First-principles data

Q: What does one-shot HSE06 on r2SCAN+rVV10 orbitals and geometries give for a free-standing (101) film of 8 cation layers cut from polar orthorhombic (Pca21) Hf0.5Zr0.5O2 (polar axis c, Hf and Zr in alternate planes, with 1 HCl taken up on each face per 37 Å² cell) (remark: not checked against measurements)?
A: The total energy of the corresponding bulk phase relative to the bulk m-phase (P21/c) is 66.1 meV per cation.